Simulation summary

## RhAl in Pm-3m, S migration by the interstitial mechanism
r²SCAN + harmonic transition-state theory results
remark: not checked against measurements; the small cell strains the interstitial, raising its energy; the small cell strains the saddle, raising its energy; most of the impurity would be trapped at vacancies, so a measured diffusivity would be lower
log10 of the diffusion coefficient in m²/s at 100 °C: -15.0
log10 of the diffusion coefficient in m²/s at 400 °C: -11.4
log10 of the diffusion coefficient in m²/s at 800 °C: -9.7
apparent activation energy of the diffusion coefficient at 400 °C: 0.60 eV
log₁₀[D₀/(m² s⁻¹)] at 400 °C: -6.9

## W in Pm-3n, cubic, phosphorus interstitial migration
r²SCAN + harmonic transition-state theory results
remark: not checked against measurements; most of the impurity would be trapped at vacancies, so a measured diffusivity would be lower
log10 of the diffusion coefficient in m²/s at 100 °C: -11.9
log10 of the diffusion coefficient in m²/s at 400 °C: -9.3
log10 of the diffusion coefficient in m²/s at 800 °C: -8.1
apparent activation energy of the diffusion coefficient at 400 °C: 0.44 eV
log₁₀[D₀/(m² s⁻¹)] at 400 °C: -6.1